## orthorhombic ZrTi2N4 (Cmcm)
PET-MAD, harmonic, on a structure that the potential relaxed and DFT didn't results
MLIP-predicted lowest ω_opt(Γ) (< 0 if imaginary): 91 1/cm
MLIP highest zone-center phonon frequency without the non-analytical correction: 704 1/cm
lowest vibrational wavenumber among modes that double the unit cell (machine-learned force field, negative when imaginary): 44 1/cm
most negative phonon frequency (MLIP, 0 if no imaginary modes): 0 1/cm
highest phonon frequency from a machine-learned interatomic potential: 731 1/cm
mean phonon frequency ⟨ω⟩ (MLIP): 395 1/cm

## monoclinic Li2IrTeSe5 (P2_1/c)
PET-MAD, harmonic, on a structure that the potential relaxed and DFT didn't results
MLIP-predicted lowest ω_opt(Γ) (< 0 if imaginary): 35 1/cm
MLIP highest zone-center phonon frequency without the non-analytical correction: 380 1/cm
lowest vibrational wavenumber among modes that double the unit cell (machine-learned force field, negative when imaginary): 22 1/cm
most negative phonon frequency (MLIP, 0 if no imaginary modes): 0 1/cm
highest phonon frequency from a machine-learned interatomic potential: 380 1/cm
mean phonon frequency ⟨ω⟩ (MLIP): 162 1/cm